| Crystal | Space group | System | Functional | Remark | Isotropic ⁹¹Zr hyperfine coupling a [MHz] |
|---|---|---|---|---|---|
| monoclinic ZrO2 | P2_1/c | (F_i–Ti_Zr) defect complex, charge -2, spin 1/2, about C1 symmetry, nucleus: Zr with 7 O at 2.08 to 2.25 Å, 3.39 Å from the atom with the most spin | r2SCAN on HSE06 geometries | hardly checked against measurements for such a metal; the isotropic part is numerically unsure by about 3 MHz; the isotropic part lacks core polarization; in a test radical the isotropic part was over 25% off the all-electron value | -4.08 |